{"formula": "MgGeO3", "sg": "P21/m", "xc": "a fit to the RPA's screening (on r²SCAN's bands)", "reciprocal screening length [Å⁻¹]": 1.37}
{"formula": "NaSbO3", "sg": "C2/c", "xc": "a fit to the RPA's screening (on r²SCAN's bands)", "reciprocal screening length [Å⁻¹]": 1.34}